| Crystal | Symmetry | Functional | Remark | Result |
|---|---|---|---|---|
| rhombohedral FePd4 | R-3m | GGA-PBE | - | mean density of states in a window of roughly ±0.2 eV centred on E_F 1.182 states/eV per atom; spin polarization near the Fermi level -25.45 %; largest on-site spin moment 3.081 μB |
| CdSn3O4 | P4mm | DFT-LDA | - | calculated band gap 0.4 eV |
| rhombohedral Tl3SbTe3 | R3m | GW (G₀W₀@PBEsol) | - | calculated smallest valence-to-conduction band gap at the same k-point 0.514 eV |
| monoclinic ordered MgSn0.5Ge0.5O2 | Cm | rev-vdW-DF2 | doubtful: the result may have an error that comes from the set-up or the analysis | m_e* 1.73 m_e |